Simulation summary

ωB97X-D3(BJ) predicts that the abstraction saddle point of the gas-phase reaction TiF4 + GeH3 → TiF3 + GeH3F (on the doublet potential energy surface) has a bond-breaking Ti···F distance of 1.89 Å, a Mayer bond index of the breaking Ti···F bond of 0.63, a Ge···F separation in the nascent bond of 2.26 Å and a MBO(Ge···F) for the bond being formed of 0.21.